Simulation summary

amorphous In-Ga-O with In:Ga = 1:5, Ga atom (bonded to 5 O; 3.39 Å from the defect) at interstitial H (charge -1; as a hydroxyl; nearest metals Ga at 2.3 Å, Ga at 2.6 Å, In at 2.7 Å, Ga at 2.8 Å and Ga at 3.1 Å) by r²SCAN (remark: such values missed their lab check; a learned potential made the glass; metals trap two of the electrons, and in HSE06 such forms are almost never as stable as charge +1) => quadrupole interaction constant C_Q of the ⁷¹Ga nucleus 12.4 MHz, electric field gradient asymmetry parameter 0.58
gaseous α-terpinene, name: 1-isopropyl-4-methyl-1,3-cyclohexadiene by G0W0@ωB97X-D3(BJ)//ωB97X-D3(BJ) => electron binding energy of occupied level 19, numbered downward from the highest with degenerate levels taken together 19.7 eV
Si(100)-(2×1), with one NH2 and one H on each dimer, and every NH2 on the same side of the row, surface Si atom (bonded to N and 2 Si, and to O of the adsorbate; 1.5 Å below the adsorbate-free surface's top heavy atom) beside reacted hexafluoroacetylacetone (enol) (inserted into a surface Si-Si bond), coverage 0.85 per nm² by r²SCAN+rVV10 (remark: other products may be lower) => Si–N bond length 1.71 Å, d_min(Si–Si) 2.35 Å, longest Si-Si bond distance 2.37 Å, r(Si_surf–O_ads) 1.69 Å
α-cristobalite SiO2(101) in reconstructed form, with surface NH2, after adsorption of 4.9 HF per nm², 1.63 nm² cell by HSE06//r²SCAN+rVV10 (remark: the surface is metastable, as it has a lower form) => vacuum level shift relative to the unmodified surface, referenced to the electrostatic potential deep in the slab -0.01 eV
bare monoclinic HfO2(-111), C atom (bonded to 3 H and C; 2.1 Å above the adsorbate-free surface's top heavy atom; one of 2 alike) of intact adsorbed SiH3(NiPr2), coverage 0.76 per nm² by r²SCAN ΔSCF on r²SCAN+rVV10 geometries (remark: its lab check passed, but had no case like this; at best metastable, as a reacted form is lower) => C 1s BE (vs. E_vac of the adsorbate-free surface, one-point calibration to experiment) 289.97 eV
Ru (space group Fm-3m), in tension along [221], other stresses relaxed by r²SCAN (remark: past the first instability in r2SCAN) => dilatation at 17.5% applied strain in tension 8.7 %
homogeneous gas-phase protolytic reaction between SnCl4 and CH3SH producing Sn(CH3S)Cl3 and HCl by r²SCAN-D4//ωB97X-D3(BJ) => reaction enthalpy ΔH_r (298 K) 10.5 kJ mol⁻¹
amorphous Si2N2O, reaction Si-N + HCl → Si-Cl + H-N of one molecule with one Si-N bond, at one 1.73 Å bond picked for a low transition state, with the attacked Si bonded to 1 O and 3 N, and the leaving N to 3 Si at angles of 93° and 156° to the bond by r²SCAN+rVV10 (remark: barely checked against measurements; a learned potential made the glass; probably about 0.2 eV too low, to judge by coupled cluster on molecules; the attacked bond doesn't fully break; a higher saddle may lie on the way) => ΔE‡ (relative to the separated gas molecule and glass) 0.91 eV, activation energy relative to the molecule's lowest-energy state next to the bond 0.65 eV
cyclo-CH(SiCl)CHCHCHCH_ads at the Si/Ti-terminated Ti5Si3(0001) surface by rev-vdW-DF2 (remark: the program warned about an electronic state; some starts fell apart, so it may be short-lived) => net adsorbate charge (Bader partitioning of the electron density) -1.81 e, adsorption-induced work function change at a coverage of one adsorbate per 1.44 nm² -0.21 eV, maximum harmonic vibrational wavenumber of the adsorbate 3047 1/cm
polar orthorhombic (Pca21) Hf0.5Zr0.5O2 with Ba on 3.12% of the cation sites and W on 3.12% of the cation sites, stress-free, one quasi-random Hf15Zr15BaWO64 cell, lowest unconstrained path found for polarization reversal in 32 formula units by r²SCAN+rVV10 => volume per cation site (TS) 33.99 Å³, calculated band gap (at the transition state) 3.2 eV
CdTe (space group F-43m), Al_Cd at the perfect screw dislocation, Burgers vector 1/2⟨110⟩, line along ⟨110⟩, core structure: shuffle set, in the middle of a six-membered ring, one defect per 18.5 Å of line by HSE06 on r²SCAN geometries (remark: not checked against measurements) => most stable charge state at the dislocation core with the Fermi level at mid-gap 1 e, thermodynamically stable defect charge state in bulk, midgap Fermi level 1 e
A-La2O3, La-site vanadium, net spin 1 μB at charge +1 and 2 μB at charge 0 by HSE (remark: the host also self-traps holes; such values missed their lab check) => emission FWHM at 0 K for hole capture in charge state 0 0.56 eV
SiC (space group P63mc), interstitial Cu atom at the (4,4) 4SSF on (0001), 4H polytype, Zhdanov numbers counted towards the Si face, charge +1 by HSE06 on r²SCAN geometries (VASP) (remark: not checked against measurements; uncertain by about 0.01 eV from the potential step across the fault) => segregation energy at the lowest site near the fault centre, negative if bound, from the lower-energy side of the polar fault 0.051 eV
wurtzite GaN (space group P63mc), Ga-site B complexed with a Ga-site vacancy, net spin 2 μB at charge +1 and 3 μB at charge 0 by HSE (remark: the same atoms are lower as another defect; may be a broken-symmetry spin state; the spin is unsure; the carrier changes its orbital on the way; such barriers missed their lab check, and real ones can be far lower) => Marcus barrier height for hole trapping at the defect with charge 0 0.05 eV
amorphous phase of In-Ga-Zn-O with 3:1:1 cation stoichiometry, Ga atom (bonded to 5 O at 1.91 to 1.97 Å), defect-free, quenched sample 8 by r²SCAN with semicore states (remark: such values missed their lab check; a learned potential made the glass) => quadrupole interaction constant C_Q of the ⁷¹Ga nucleus 21.2 MHz
fragmentation of adsorbed CHCCHCHC into CCHCHC and CH adspecies on Al-terminated Ni2Al3(10-11) by harmonic transition-state theory on optB88-vdW//rev-vdW-DF2 (remark: the same calculation in rev-vdW-DF2 missed its lab check on barriers) => decadic logarithm of the forward rate coefficient in s⁻¹ at 200 °C -1.4, decadic logarithm of the forward rate coefficient in s⁻¹ at 300 °C 1.1, decadic logarithm of the forward rate coefficient in s⁻¹ at 400 °C 2.9, log₁₀(k_−1/s⁻¹), reverse step, per site with θ = 1 for each reacting adsorbate, T = 300 °C -4.3